Calculated properties

Formula; Functional; Remark; Result
single Cu adatom on W(110) with 0.25 ML Pd substituted into the top layer; r2SCAN+rVV10; the added element's arrangement is assumed; "d_min(adatom–W) at the saddle point of the lowest-energy hopping path 2.44 Å; hTS of the easiest hop (zero at the clean surface's outermost atom) 1.87 Å; Bader charge at the transition state of the lowest-barrier hop -0.06 e; absolute value of the Hirshfeld-projected spin moment on the adatom, easiest-hop TS 0.00 μB"
single W adatom on 1 ML pseudomorphic W/Ta(110); r2SCAN+rVV10; the added element's arrangement is assumed; "d_min(adatom–W) at the saddle point of the lowest-energy hopping path 2.38 Å; hTS of the easiest hop (zero at the clean surface's outermost atom) 1.80 Å; Bader charge at the transition state of the lowest-barrier hop -0.18 e; absolute value of the Hirshfeld-projected spin moment on the adatom, easiest-hop TS 0.00 μB"
a single Co adatom on one layer of pseudomorphic W on Ru(0001); r2SCAN+rVV10; "functionals disagree on its spin; the added element's arrangement is assumed"; "nearest W neighbor distance at the minimum-energy binding site 2.46 Å; height h at the preferred adsorption site, above the top atom of the clean surface 1.89 Å; net atomic charge from Bader analysis at the most stable site -0.12 e; size of the adatom's Hirshfeld spin moment at its lowest-energy binding site 2.04 μB"